monoclinic HfO2, S atom occupying an O lattice site (SO) / DFT-r2SCAN (remark: S_O(+8) may not be converged) / metastable (8+/7+) level relative to the valence band maximum 0.43 eV